Calculations on tetragonal SnAuNb$_{2}$ (P4/mmm) with DFT (r2SCAN) yield a number of electrons in occupied 5p states per Sn atom of 2.9 and a centre of gravity of the occupied Sn 5p states with respect to the Fermi energy of -4.04 eV.
Calculations on 2H-NbTe$_{2}$ (P6$_{3}$/mmc) with r2SCAN+rVV10 yield a number of electrons in occupied 4d states per Nb atom of 4.3, a centre of gravity of the occupied Nb 4d states with respect to the Fermi energy of -2.40 eV, a number of electrons in occupied 5s states per Te atom of 1.8, a centre of gravity of the occupied Te 5s states with respect to the Fermi energy of -11.21 eV, a number of electrons in occupied 5p states per Te atom of 4.2 and a centre of gravity of the occupied Te 5p states with respect to the Fermi energy of -2.85 eV.
With DFT (r2SCAN), we obtain for La2RhGa12 (P4/nbm) a number of electrons in occupied 5d states per La atom of 2.2, a centre of gravity of the occupied La 5d states with respect to the Fermi energy of -2.63 eV, a number of electrons in occupied 4f states per La atom of 0.2, a centre of gravity of the occupied La 4f states with respect to the Fermi energy of -1.57 eV, a number of electrons in occupied 4d states per Rh atom of 8.4 and a centre of gravity of the occupied Rh 4d states with respect to the Fermi energy of -2.76 eV.
Calculations on monoclinic C$_{4}$H$_{14}$Cl$_{2}$NO$_{8}$Sm (P2$_{1}$) with r2SCAN+rVV10 yield a number of electrons in occupied 2p states per C atom of 2.4, a carbon 2p band centre (filled states only, valence band top at zero) of -4.92 eV, a number of electrons in occupied 2p states per O atom of 4.8, an oxygen 2p band centre (filled states only, valence band top at zero) of -3.10 eV, a number of electrons in occupied 3p states per Cl atom of 5.6 and a chlorine 3p band centre (filled states only, valence band top at zero) of -0.49 eV.
With DFT (r2SCAN), we obtain for tetragonal Ru$_{2}$MnTi (P4/mmm) a number of electrons in occupied 3d states per Ti atom of 2.8, a centre of gravity of the occupied Ti 3d states with respect to the Fermi energy of -2.62 eV, a number of electrons in occupied 3d states per Mn atom of 5.5, a centre of gravity of the occupied Mn 3d states with respect to the Fermi energy of -2.85 eV, a number of electrons in occupied 4d states per Ru atom of 7.4 and a centre of gravity of the occupied Ru 4d states with respect to the Fermi energy of -2.70 eV.
Calculations on monoclinic C$_{10}$H$_{16}$MnO$_{9}$S (P2$_{1}$) with r2SCAN+rVV10 yield a number of electrons in occupied 2p states per O atom of 4.8, an oxygen 2p band centre (filled states only, valence band top at zero) of -5.32 eV, a number of electrons in occupied 3p states per S atom of 3.9 and a sulfur 3p band centre (filled states only, valence band top at zero) of -3.45 eV.
Calculations on C10H10N2S6 (P-1) with r2SCAN+rVV10 yield a number of electrons in occupied 3p states per S atom of 4.0 and a sulfur 3p band centre (filled states only, valence band top at zero) of -2.56 eV.
With r2SCAN+U, we obtain for monoclinic Ti$_{3}$Nd$_{3}$O$_{8}$Se$_{2}$ (P2$_{1}$/m) a number of electrons in occupied 5d states per Nd atom of 1.3, a neodymium 5d band centre (filled states only, valence band top at zero) of -4.29 eV, a number of electrons in occupied 3d states per Ti atom of 2.0, a titanium 3d band centre (filled states only, valence band top at zero) of -5.11 eV, a number of electrons in occupied 2p states per O atom of 4.9 and an oxygen 2p band centre (filled states only, valence band top at zero) of -4.93 eV.
Calculations on zircon-type YAsO$_{4}$ (I4$_{1}$/amd) with DFT (r2SCAN) yield a number of electrons in occupied 4d states per Y atom of 1.1, an yttrium 4d band centre (filled states only, valence band top at zero) of -2.69 eV, a number of electrons in occupied 4s states per As atom of 0.5, an arsenic 4s band centre (filled states only, valence band top at zero) of -7.86 eV, a number of electrons in occupied 4p states per As atom of 1.2 and an arsenic 4p band centre (filled states only, valence band top at zero) of -4.37 eV.
With DFT (r2SCAN), we obtain for monoclinic Ga$_{8}$Au$_{3}$Y$_{3}$ (C2/m) a number of electrons in occupied 4p states per Ga atom of 2.2 and a centre of gravity of the occupied Ga 4p states with respect to the Fermi energy of -3.74 eV.
With r2SCAN+rVV10, we obtain for rhombohedral GaPb$_{2}$LiCl$_{6}$ (R3) a number of electrons in occupied 6s states per Pb atom of 2.0, a lead 6s band centre (filled states only, valence band top at zero) of -6.70 eV, a number of electrons in occupied 6p states per Pb atom of 1.2, a number of electrons in occupied 4s states per Ga atom of 1.9, a gallium 4s band centre (filled states only, valence band top at zero) of -2.53 eV and a number of electrons in occupied 4p states per Ga atom of 0.9.
Calculations on Li4CrSbO6 (C2) with r2SCAN+U yield a number of electrons in occupied 3d states per Cr atom of 4.1, a chromium 3d band centre (filled states only, valence band top at zero) of -1.90 eV, a number of electrons in occupied 5s states per Sb atom of 0.7, an antimony 5s band centre (filled states only, valence band top at zero) of -8.30 eV, a number of electrons in occupied 5p states per Sb atom of 1.1 and an antimony 5p band centre (filled states only, valence band top at zero) of -5.27 eV.
Calculations on rhombohedral Al$_{2}$ZnCuPt$_{4}$ (R$\bar{3}$m) with DFT (r2SCAN) yield a number of electrons in occupied 5d states per Pt atom of 9.2, a centre of gravity of the occupied Pt 5d states with respect to the Fermi energy of -3.95 eV, a number of electrons in occupied 3d states per Cu atom of 9.8, a centre of gravity of the occupied Cu 3d states with respect to the Fermi energy of -2.73 eV, a number of electrons in occupied 3d states per Zn atom of 10 and a centre of gravity of the occupied Zn 3d states with respect to the Fermi energy of -7.86 eV.
Calculations on triclinic CuK$_{2}$SbCl$_{6}$ (P1) with r2SCAN+rVV10 yield a number of electrons in occupied 5p states per Sb atom of 2.0, a number of electrons in occupied 3p states per Cl atom of 5.6 and a chlorine 3p band centre (filled states only, valence band top at zero) of -3.65 eV.
With DFT (r2SCAN), we obtain for monoclinic ordered IrGe$_{0.5}$Si$_{0.5}$ (P2$_{1}$/m) a number of electrons in occupied 5d states per Ir atom of 8.1, a centre of gravity of the occupied Ir 5d states with respect to the Fermi energy of -3.15 eV, a number of electrons in occupied 4s states per Ge atom of 1.4, a centre of gravity of the occupied Ge 4s states with respect to the Fermi energy of -9.34 eV, a number of electrons in occupied 4p states per Ge atom of 2.7 and a centre of gravity of the occupied Ge 4p states with respect to the Fermi energy of -4.28 eV.
With DFT (r2SCAN), we obtain for orthorhombic Al$_{3}$Au$_{4}$Mg$_{2}$ (Cmce) a number of electrons in occupied 5d states per Au atom of 9.6, a centre of gravity of the occupied Au 5d states with respect to the Fermi energy of -5.65 eV, a number of electrons in occupied 3p states per Al atom of 2.7 and a centre of gravity of the occupied Al 3p states with respect to the Fermi energy of -3.92 eV.
Calculations on tetragonal In$_{2}$Pt$_{9}$Pd (P4/mmm) with DFT (r2SCAN) yield a number of electrons in occupied 5p states per In atom of 2.1 and a centre of gravity of the occupied In 5p states with respect to the Fermi energy of -4.86 eV.
With DFT (r2SCAN), we obtain for trigonal SnRh$_{3}$Hf$_{2}$ (P$\bar{3}$m1) a number of electrons in occupied 5p states per Sn atom of 2.9 and a centre of gravity of the occupied Sn 5p states with respect to the Fermi energy of -3.93 eV.
With r2SCAN+rVV10, we obtain for monoclinic C$_{2}$H$_{8}$N$_{6}$NiS$_{2}$ (P2$_{1}$/c) a number of electrons in occupied 1s states per H atom of 0.5, a hydrogen 1s band centre (filled states only, valence band top at zero) of -8.43 eV, a number of electrons in occupied 3p states per S atom of 4.4 and a sulfur 3p band centre (filled states only, valence band top at zero) of -3.12 eV.
With DFT (r2SCAN), we obtain for MgZrZnAl (Pmmm) a number of electrons in occupied 4d states per Zr atom of 3.7, a centre of gravity of the occupied Zr 4d states with respect to the Fermi energy of -1.64 eV, a number of electrons in occupied 3d states per Zn atom of 9.9, a centre of gravity of the occupied Zn 3d states with respect to the Fermi energy of -7.18 eV, a number of electrons in occupied 3p states per Al atom of 2.8 and a centre of gravity of the occupied Al 3p states with respect to the Fermi energy of -2.52 eV.
Calculations on monoclinic Al$_{3}$Cu$_{7}$La$_{2}$ (P2/m) with DFT (r2SCAN) yield a number of electrons in occupied 3p states per Al atom of 2.6 and a centre of gravity of the occupied Al 3p states with respect to the Fermi energy of -3.07 eV.
Calculations on hexagonal In$_{3}$RuSc$_{2}$ (P6$_{3}$/mmc) with DFT (r2SCAN) yield a number of electrons in occupied 3d states per Sc atom of 1.7, a centre of gravity of the occupied Sc 3d states with respect to the Fermi energy of -1.40 eV, a number of electrons in occupied 4d states per Ru atom of 7.5, a centre of gravity of the occupied Ru 4d states with respect to the Fermi energy of -1.71 eV, a number of electrons in occupied 5s states per In atom of 1.0 and a centre of gravity of the occupied In 5s states with respect to the Fermi energy of -6.30 eV.
Calculations on orthorhombic CoVNb (Imma) with DFT (r2SCAN) yield a number of electrons in occupied 4d states per Nb atom of 4.3, a centre of gravity of the occupied Nb 4d states with respect to the Fermi energy of -2.17 eV, a number of electrons in occupied 3d states per V atom of 4.0, a centre of gravity of the occupied V 3d states with respect to the Fermi energy of -1.98 eV, a number of electrons in occupied 3d states per Co atom of 7.8 and a centre of gravity of the occupied Co 3d states with respect to the Fermi energy of -2.36 eV.
Calculations on cubic Zn$_{4}$Pt$_{13}$La$_{6}$ (Im$\bar{3}$m) with DFT (r2SCAN) yield a number of electrons in occupied 3d states per Zn atom of 10 and a centre of gravity of the occupied Zn 3d states with respect to the Fermi energy of -7.32 eV.
Calculations on CuAuIn2 (Amm2) with DFT (r2SCAN) yield a number of electrons in occupied 5p states per In atom of 2.1 and a centre of gravity of the occupied In 5p states with respect to the Fermi energy of -3.69 eV.
Calculations on monoclinic Pt$_{5}$IrMg$_{6}$ (P2/m) with DFT (r2SCAN) yield a number of electrons in occupied 5d states per Ir atom of 8.6, a centre of gravity of the occupied Ir 5d states with respect to the Fermi energy of -2.08 eV, a number of electrons in occupied 5d states per Pt atom of 9.4 and a centre of gravity of the occupied Pt 5d states with respect to the Fermi energy of -3.29 eV.
Calculations on triclinic C$_{12}$H$_{8}$ClNO$_{2}$S$_{2}$ (P$\bar{1}$) with r2SCAN+rVV10 yield a number of electrons in occupied 2p states per N atom of 1.8, a nitrogen 2p band centre (filled states only, valence band top at zero) of -8.54 eV, a number of electrons in occupied 3p states per S atom of 3.8, a sulfur 3p band centre (filled states only, valence band top at zero) of -3.25 eV, a number of electrons in occupied 3p states per Cl atom of 5.1 and a chlorine 3p band centre (filled states only, valence band top at zero) of -3.45 eV.
With DFT (r2SCAN), we obtain for monoclinic Pd$_{3}$Ca$_{2}$Sb$_{2}$ (C2/m) a number of electrons in occupied 4d states per Pd atom of 9.5, a centre of gravity of the occupied Pd 4d states with respect to the Fermi energy of -2.97 eV, a number of electrons in occupied 5s states per Sb atom of 1.7, a centre of gravity of the occupied Sb 5s states with respect to the Fermi energy of -9.82 eV, a number of electrons in occupied 5p states per Sb atom of 3.9 and a centre of gravity of the occupied Sb 5p states with respect to the Fermi energy of -3.29 eV.
With DFT (r2SCAN), we obtain for cubic ZnAgPdHf (F$\bar{4}$3m) a number of electrons in occupied 3d states per Zn atom of 10 and a centre of gravity of the occupied Zn 3d states with respect to the Fermi energy of -7.36 eV.
Calculations on monoclinic C$_{11}$H$_{18}$O$_{3}$ (P2$_{1}$) with r2SCAN+rVV10 yield a number of electrons in occupied 2p states per C atom of 2.9, a carbon 2p band centre (filled states only, valence band top at zero) of -4.25 eV, a number of electrons in occupied 1s states per H atom of 0.7, a hydrogen 1s band centre (filled states only, valence band top at zero) of -4.60 eV, a number of electrons in occupied 2p states per O atom of 4.6 and an oxygen 2p band centre (filled states only, valence band top at zero) of -3.78 eV.
Calculations on tetragonal NpRb$_{4}$Se$_{5}$ (I4) with r2SCAN+rVV10 yield a number of electrons in occupied 4p states per Rb atom of 6.0, a centre of gravity of the occupied Rb 4p states with respect to the Fermi energy of -10.40 eV, a number of electrons in occupied 6d states per Np atom of 2.6, a number of electrons in occupied 5f states per Np atom of 3.9, a centre of gravity of the occupied Np 5f states with respect to the Fermi energy of -1.01 eV and a number of electrons in occupied 4p states per Se atom of 4.7.
Calculations on tetragonal Au$_{8}$Cu$_{4}$La (I4/mmm) with DFT (r2SCAN) yield a number of electrons in occupied 5d states per Au atom of 9.7 and a centre of gravity of the occupied Au 5d states with respect to the Fermi energy of -4.65 eV.